formula & symmetry & case & theory & remark & result \\
\hline
amorphous Ga-Zn mixed oxide with a molar Ga-to-Zn ratio of 1:1 & - & O atom (neighbours Ga at 1.86 Å (which has 4 O), Ga at 1.90 Å (4 O), Ga at 1.90 Å (4 O)), pristine structure from quench run 3, 1 eV line broadening, absolute energy scale set by the measured peak of ZnO & r2SCAN with a full core hole & such values missed their lab check; a learned potential made the glass & O K-edge onset energy (σ = 0.25 Mb) 533.08 eV; O K-edge absorption centroid position in the 528–548 eV window 538.66 eV; O K-edge XAS peak position (1st of 2 peaks) 535.3 eV; absorption peak position E$_{peak}$ at the O K edge (peak 2 of 2) 537.9 eV \\
a-In–Ga–Zn–O with cation ratio In:Ga:Zn = 2:1:1 & - & Ga atom (with a share of the trapped electrons; neighbours O at 1.91, 1.96 and 2.05 Å; nearest metal Zn at 2.49 Å; 1.65 Å from the defect) at an O vacancy holding one H (charge -1; as H on metal; the missing O was bonded to 1 Ga and 2 Zn; nearest metals Zn at 1.6 Å, Ga at 1.6 Å, Zn at 2.6 Å, Zn at 2.7 Å and Zn at 3.4 Å) & HSE06 on r2SCAN geometries & such values missed their lab check; a learned potential made the glass; it may ionize in a larger cell; metals trap two of the electrons, and in HSE06 such forms are almost never as stable as charge +1 & ⁷¹Ga quadrupolar coupling constant C_Q -28.3 MHz; quadrupolar asymmetry parameter η$_{Q}$ 0.84 \\
HfO$_{2}$ in the monoclinic P21/c phase with La on 12.5% of the cation sites and charge-compensating O vacancies on 3.12% of the O sites, with layer-by-layer dopant filling of adjacent cation planes normal to the polar phase's a axis & - & fully relaxed Hf$_{28}$La$_{4}$O$_{62}$ supercell & r2SCAN+rVV10 & - & mean static relative permittivity at constant strain 19.3; smallest principal component of the clamped static dielectric tensor 15.9; intermediate principal static dielectric constant (strain-clamped) 20.1; maximum principal static dielectric constant, strain-clamped 21.9 \\
oxidation of the Ge–Ge bond in the Ge model cluster GeH$_{2}$(GeH$_{3}$)-GeH$_{3}$ by aqueous H$_{2}$O$_{2}$ & - & microsolvated by 6 additional waters, 1 mol/L etchant, concerted oxidation & ωB97M-V/C-PCM//B3LYP-D4 & this method missed its lab check & G(reactant complex) − G(separated reactants) at 25 °C 42.0 kJ/mol; Gibbs energy of the transition state relative to the separated reactants (2 Ge-O bonds form, Ge-Ge breaks and O-O breaks, 25 °C) 184.8 kJ/mol; product-complex free energy at 25 °C, referenced to the free reactants -311.9 kJ/mol \\
alpha-cristobalite SiO$_{2}$ (101) surface carrying 4.9 × 10¹⁴ single silanols/cm² & - & band of the antisymmetric C-H stretch of CH3 bonded to Si (6 modes per cell) at the reacting site before the step O-SiMe3* + Al2Me6 → O-Al2Me5* + SiMe4 (earlier: SiMe3(NMe2) binds at O-H and loses NMe2 as HNMe2), computational cell 1.6 nm² in area & GGA-PBEsol & such values missed their lab check in r2SCAN+rVV10 & intensity-weighted mean harmonic frequency 3036 cm^-1 \\
a single Zn adatom on Rh(110) & - & - & RPBE & the same calculation in r2SCAN+rVV10 missed its lab check on metal adatoms & atomic adsorption energy with respect to the isolated atom (negative means binding) -1.757 eV \\
4H-SiC & - & interstitial H next to vanadium on the Si site, 4H polytype, charge -2, spin 1, on the quasi-cubic site of Si, about Cs symmetry, nucleus: Si with 4 C at 1.82 to 1.91 Å, 3.08 Å from the atom with the most spin, mean of 2 alike & PBEsol on HSE06 geometries & - & atomic spin population (Voronoi partitioning) 0.008 electrons \\
the reaction ZrBr* → Zr* + Br* on Si-terminated ZrSi2(021) (axes c < a < b) & - & - & rev-vdW-DF2 & this method missed its lab check & energy barrier for the surface reaction from the adsorbed initial state 1.10 eV \\
a shorted capacitor of polar (Pca21) Hf0.5Zr0.5O2 (001) between Ag(111) electrodes & - & 8 cation planes thick, ordered alloy, fcc Ag strained to fit the film, abrupt single-domain model, polarization counted from cubic fluorite & PBEsol with a finer k-mesh on r2SCAN+rVV10 geometries & the same calculation in r2SCAN+rVV10 missed its lab check; includes any change in the interface's bonding & electron barrier with polarization pointing away from the electrode minus that with it pointing toward the electrode -0.50 eV \\
Ta & Im-3m & interstitial F at the 1/2⟨111⟩ 71° mixed dislocation, Burgers vector 1/2⟨111⟩, line along ⟨111⟩, glide plane (110), one defect per 8.5 Å of line & GGA-PBEsol & the same calculation in r2SCAN missed its lab check & binding energy to the dislocation (positive = attractive) 0.89 eV \\
a-Ta$_{3}$N$_{5}$ & - & reaction Ta-N + CH3OH → Ta-OCH3 + H-N of one molecule with one Ta-N bond, at one 2.11 Å bond picked for a low transition state, with the attacked Ta bonded to 6 N, and the leaving N to 4 Ta at angles of 95°, 119° and 148° to the bond, before the molecule comes & r2SCAN+rVV10 & a learned potential made the glass & atoms-in-molecules (AIM) charge on the Ta undergoing attack 2.60 e; atoms-in-molecules (AIM) net charge of the leaving nitrogen -1.47 e \\
the reaction SiH3CH3* → CH3* + SiH3* on Si-terminated C54-TiSi2(111) precovered with 8.8 Si per nm² & - & 1.36 nm² cell & rev-vdW-DF2 & not checked against measurements & Δ$_{r}$E for separately adsorbed species -0.60 eV \\
amorphous In-Zn oxide (In:Zn = 5:1) & - & O atom (bonded to 3 In at 2.08 to 2.14 Å), defect-free, quenched sample 4 & LAK on r2SCAN geometries & such values missed their lab check; a learned potential made the glass & oxygen-17 quadrupolar coupling C_Q 4.47 MHz \\
H$_{3}$PO$_{4}$-assisted hydrolysis of the Ge–Si bond in the SiGe cluster model GeH$_{2}$(OH)-SiH$_{3}$ in aqueous solution & - & reactants plus 3 explicit H2O, etchant conc. 1 M, direct non-adduct route & ωB97M-V/SMD//B3LYP-D4 & this method missed its lab check & electronic energy of the pre-reaction complex with respect to the separated reactants -36.4 kJ/mol; electronic energy of the first transition state relative to the separated reactants (Ge-O forms, Ge-Si breaks and H transfer) 122.4 kJ/mol; electronic energy ΔE of the intermediate (scissile bond broken, incoming group attached to the center) with respect to the free reactants 108.6 kJ/mol; electronic energy of TS2 (3 H transfers) relative to the separated reactants 116.2 kJ/mol; relative electronic energy of the product complex (separated reactants set to zero) -57.2 kJ/mol \\
clean W(110) & - & gain peak (mostly the C-H stretch of CH3 bonded to Si and W) in the infrared difference spectrum (after less before, reacting groups only, field normal to the surface, 20 cm-1 line width) of the step SiMe3(NMe2) → SiMe3* + NMe2*, computational cell 1.1 nm² in area & r2SCAN+rVV10 & not checked against measurements; the product may have lower forms & increase in I$_{IR}$ per cell, reported as one line of the same peak amplitude 12 km/mol \\
bare Ir(111) & - & band of the bend of CH bonded to two C and Pt (mixed with the bend of CH bonded to two C and Ir; the 4th highest in wavenumber of 4 such; one mode per cell) at the reacting site after the step Pt(MeCp)Me3 → Pt(MeCp)Me2* + Me*, 1.0 nm² cell & r2SCAN+rVV10 & other bonds also changed, which the equation doesn't show; the product may have lower forms & portion of the band attributable to the stated motion 44 % \\
H_i in a-Sn-Zn-O (Sn:Zn = 1:1) & - & realization no. 4 of the 155-atom cell, electron chemical potential at the CBM, atomic reference ½H$_{2}$ & HISS & a learned potential made the glass; the activation energy is too high, to judge by measurements on In-Ga-Zn oxides & ΔE$_{f}$(min) + ΔE$_{m}$(long-range) for charge state +1 0.46 eV \\
carbon-doped GaAlAs$_{2}$ (P-4m2) containing 6.8×10²⁰ cm⁻³ of substitutional C_Al (6.25% of that sublattice) & - & ordered alloy, periodically repeated neutral dopants, lattice constants fixed at the undoped r2SCAN values, no SOC & LAK on r2SCAN geometries & not checked against measurements; one dopant per cell can't show mixed charge states & free carriers per dopant in the host bands 0.00 \\
vacant O site near the boundary between Al$_{2}$O$_{3}$ and Al$_{0.25}$Ga$_{0.75}$N(0001) & - & 3.1 Å deep in a-Al$_{2}$O$_{3}$ on Ga-face Al$_{0.25}$Ga$_{0.75}$N (0001), interface 1, 3 Al neighbours & TASK & one site in one model; not converged with the cell's size; a lower structure may be missing; the same calculation in HSE06 missed its lab check & energy of the +2/0 transition level relative to the valence-band edge of Al$_{0.25}$Ga$_{0.75}$N 2.86 eV \\
initially bare rutile GeO2(110), after replacing 2.8 O per nm² by 2 F each & - & 1.07 nm² cell & HSE06//r2SCAN+rVV10 & sensitive to the slab's thickness & surface-modification-induced change in vacuum level relative to the electrostatic potential at the slab center 0.75 eV \\
Cl:Si$_{0.5}$Ge$_{0.5}$(100)-(2×1) with both atoms of every dimer singly Cl-terminated & - & C atom (bonded to H, N and C; one of 2 alike) of intact adsorbed pyridine, coverage 0.82 × 10¹⁴ cm⁻² & HSE06 ΔSCF on r2SCAN+rVV10 geometries & not checked against measurements; one random arrangement of the alloy; a bond of the surface opens; less sure, as electrons probably drifted into a level that the hole pulls down & C 1s CLS vs. C bound to H, N and another C in gas-phase C5H5N 0.61 eV \\
clean Ru(0001) & - & band of the rock of CH2 bonded to C and three Ru (2 modes per cell) at the reacting site after the step ZnEt* → Zn* + Et* (earlier: ZnEt2 dissociates at its bond to Et), computational cell 1.0 nm² in area & GGA-PBEsol & such values missed their lab check in r2SCAN+rVV10; the product may have lower forms & intensity-weighted mean harmonic frequency 586 cm^-1 \\
Ge(100)-(2×1) with every dimer capped by one OH and one H, the OH groups aligned on one side of the row & - & surface O atom (bonded to H and Ge, and to In of the adsorbate; 0.3 Å above the adsorbate-free surface's top heavy atom) beside reacted InMe3 (split into C2H6In (on O) and CH3 (on Ge)), coverage 0.78 × 10¹⁴ cm⁻² & r2SCAN on r2SCAN+rVV10 geometries & other products may be lower & ground-state QTAIM charge of O -1.27 e; net Bader charge of the core-ionized oxygen atom, core-hole charge included -0.81 e \\
amorphous Ga$_{2}$O$_{3}$ & - & Ga atom (bonded to 4 O; 3.09 Å from the defect) at an O vacancy (charge 0; the missing O was bonded to 3 Ga; nearest metals Ga at 1.6 Å, Ga at 1.8 Å, Ga at 2.1 Å, Ga at 3.1 Å and Ga at 3.3 Å) & r²SCAN & such values missed their lab check; a learned potential made the glass & ⁷¹Ga quadrupolar coupling constant C_Q 17.7 MHz; quadrupolar asymmetry parameter η$_{Q}$ 0.88 \\